First-principles data

Formula & Symmetry & System & Functional & Remark & Result \\
\hline
ruthenium monosilicide & Pm-3m & suspended (110)-oriented film, 1.86 nm in thickness,, conduction along [001] at 300 K, 9 atomic planes thick & PBEsol + non-self-consistent spin-orbit coupling on rescaled r2SCAN geometries & not checked against measurements & conductance per unit width in the ballistic limit 15.5 G₀/nm; Sharvin conductance per unit cross section G$_{Sh}$/A 0.649 ×10¹⁵ S/m²; ratio of ballistic conductance per cross-sectional area to that of the bulk 1.48; conductivity relative to bulk at the same constant relaxation time 1.02 \\
MoCl$_4$* + SiH$_3$* → MoCl$_3$* + SiH$_3$Cl* over the Mo/Si-terminated (110) surface of the tetragonal polymorph of MoSi$_2$ & - & - & RPBE//rev-vdW-DF2 & - & E$_{act}$ vs. separately adsorbed reactants 0.81 eV \\